Computed values

OH-terminated monoclinic HfO2(-111) (2.3 terminal and 2.3 bridging OH nm⁻²), reaction [C6H5N]H* + Hf(NMe2)4 → [C6H5N]Hf(NMe2)3* + HNMe2 (Hf(NMe2)4 = tetrakis(dimethylamido)hafnium) at a full inhibitor layer of aniline (bound by aniline + OH* → C6H6N* + H2O; 4.6 per nm²), less one molecule per cell,, lateral cell area 1.31 nm², under 10 Pa of gas
functional: transition-state theory on ωB97M-V//r²SCAN+rVV10
remark: not checked against measurements; from a constrained structure, not a true saddle; with estimated vibrations
common logarithm of the forward reaction rate coefficient (per second, from the adsorbed state) at 250 °C: -31.6

bare Ru(0001), reaction Ru(tmm)(CO)3 → Ru(tmm)(CO)2* + CO* (Ru(tmm)(CO)3 = tricarbonyl(trimethylenemethane)ruthenium) at a full inhibitor layer of butyltrihydroxysilane (bound by Si(nBu)(OH)3 → SiC4H11O3* + ½ H2; 5.1 per nm²), 1.57 nm² cell, gas at 10 Pa
functional: transition-state theory on optB88-vdW//r²SCAN+rVV10
remark: not checked against measurements; a structure isn't fully relaxed; from a constrained structure, not a true saddle; the inhibitors move aside, over an unknown barrier; with estimated vibrations
common logarithm of the forward reaction rate coefficient (per second, from the adsorbed state) at 250 °C: -43.6